DFT results

Si incorporated on the Hf sublattice in ordered Hf0.5Zr0.5O2 [Pc, No. 7] (polar orthorhombic phase, alternating Hf/Zr (001) layers, charge state -1, S = 1/2, approximately C1 symmetry) was studied in HSE06, where its combined contribution of all hafnium atoms to the net spin magnetisation equals 0.02 electrons, its combined contribution of all oxygen atoms to the net spin magnetisation equals 0.34 electrons, its combined contribution of all silicon atoms to the net spin magnetisation equals 0.60 electrons and its combined contribution of all zirconium atoms to the net spin magnetisation equals 0.04 electrons. Within r²SCAN on HSE06 geometries, an O interstitial in HfO2 [Pca21, No. 29] (defect charge +1, electron spin 1/2, point symmetry ~C1) (remark: this charge is never the stable one; the electron may be partly the host's own) is found to have a combined contribution of all hafnium atoms to the net spin magnetisation of -0.01 electrons and a combined contribution of all oxygen atoms to the net spin magnetisation of 1.01 electrons. Within PBEsol on HSE06 geometries, antisite Si on the Hf sublattice in HfSiO4 [I41/amd, No. 141] (defect charge -1, electron spin 1/2, point symmetry ~C1) is found to have a combined contribution of all hafnium atoms to the net spin magnetisation of 0.01 electrons, a combined contribution of all oxygen atoms to the net spin magnetisation of 0.38 electrons and a combined contribution of all silicon atoms to the net spin magnetisation of 0.60 electrons.